1. BaO2Zn (space group P3121): r2SCAN density 5.80 g/cm³, energy above competing phases -11 meV/atom, cohesive energy 4.56 eV/atom
2. BaMgCu4 (space group P6/mmm): PBE density 5.75 g/cm³, energy above competing phases 50 meV/atom, cohesive energy 2.97 eV/atom, states at Fermi level 0.46 per eV per atom
3. LaIrGe2 (space group Immm): PBEsol density 9.89 g/cm³, states at Fermi level 0.47 per eV per atom
4. BaCeO3 (space group Pnma): r2SCAN density 6.30 g/cm³, energy above competing phases -39 meV/atom, cohesive energy 6.33 eV/atom [experimental value: density = 6.355 g/cm³ (perovskite type, X-ray cell volume)]
5. B4CaTa (space group P6/mmm): PBE density 7.02 g/cm³, energy above competing phases -25 meV/atom, cohesive energy 6.39 eV/atom, states at Fermi level 0.31 per eV per atom
6. Cl3Tl (space group C2/m): r²SCAN+rVV10 density 4.66 g/cm³, energy above competing phases -76 meV/atom, cohesive energy 2.51 eV/atom [experimental value: density = 4.7 g/cm³ (298 K), cohesive energy = 2.23 eV per atom (heats of formation)]
7. Rh3Te8 (space group R-3): r2SCAN density 8.02 g/cm³, energy above competing phases -10 meV/atom, cohesive energy 3.53 eV/atom, states at Fermi level 0.30 per eV per atom
8. Ra5Cl2F8 (space group I4/mmm): r2SCAN density 6.44 g/cm³, energy above competing phases 2 meV/atom, cohesive energy 4.97 eV/atom
9. BaMnO6Sb (space group P312): r²SCAN+U density 5.11 g/cm³, energy above competing phases 122 meV/atom, states at Fermi level 0.17 per eV per atom
10. RbCu5S3 (space group Aem2), no spin: r2SCAN density 5.48 g/cm³, cohesive energy 3.64 eV/atom
11. AlCuTe2 (space group P-4m2): r²SCAN+rVV10 density 5.32 g/cm³, energy above competing phases 8 meV/atom, cohesive energy 3.61 eV/atom [experimental value: AlCuTe2 (chalcopyrite, I-42d): density = 5.5 g/cm³]
12. H2K2O5Te (space group P-1): r2SCAN density 3.16 g/cm³, energy above competing phases 1 meV/atom, cohesive energy 3.70 eV/atom